amorphous InGaZnO4 of low density (5.24 g/cm³), Zn atom (bonded to 5 O; 3.91 Å from the defect) at interstitial H (charge +1; as a hydroxyl; nearest metals Ga at 2.5 Å, Zn at 2.5 Å, Zn at 2.9 Å, In at 3.1 Å and In at 3.4 Å)
functional: r2SCAN
remark: not checked against measurements; a learned potential made the glass; without the cell's charged background, about 0.2 eV higher per unit of positive charge; with the core hole its sign may differ
initial-state Zn 1s binding-energy shift (relative to its element's mean in the defect-free film): 0.36 eV
initial-state Zn 1s binding-energy shift (relative to the same atom without the defect): -0.07 eV